Computed values

With HSE, we obtain for a thin (10$\bar{1}$0)-oriented layer of BaGa$_{5}$ (ca. 8 Å thick, outermost gallium exchanged for platinum) a work function of 3.3 eV.
With r²SCAN, we obtain for orthorhombic W$_{3}$Mo$_{2}$(0 1 0) in No. 69 (8.9 Å thick film) a work function of 4.8 eV.
With HSE, we obtain for a thin (001)-oriented layer of Mg$_{3}$PdIn (about 9 Å thick, orientation given in the ordered crystal's axes, with thallium in place of the outermost indium) (remark: doubtful) a work function of 3.9 eV.
Calculations on the (10-10) surface of CaCuAs in P-62m (17.5 Å film) with GGA-PBEsol (remark: doubtful) yield a work function of 2.4 eV.
Calculations on tetragonal BaSrMg$_{2}$Bi$_{4}$(1 0 0) in No. 107 (6.9 Å thick film) with r²SCAN yield a work function of 3.9 eV.
With HSE, we obtain for the (110) surface of Mg5Hf3 in P4/mmm (8.8 Å film) a work function of 3.7 eV.
Calculations on L12 ScRh$_{3}$(1 1 1) (9.0 Å thick film) with rVV10 yield a work function of 4.6 eV.
With HSEsol, we obtain for monoclinic FeCr$_{2}$S$_{4}$(0 0 1) in No. 12 (15.3 Å thick film) (remark: doubtful: this k-mesh is coarse for a metal) a work function of 5.2 eV.